Calculated properties

amorphous HfO₂ with a surface fluorine density of 6.7 nm⁻², F atom (bonded to W; one of 3 alike) of intact adsorbed WF6, adsorbed at a surface density of 0.84 × 10¹⁴ per cm² / PBEsol ΔSCF on r2SCAN+rVV10 geometries (remark: not checked against measurements; one small patch, and a learned potential made the glass; the surface is metastable, as it has a lower form; a bond of the surface opens) / ΔBE(F 1s) vs. F bonded to W in WF₆(g): -2.54 eV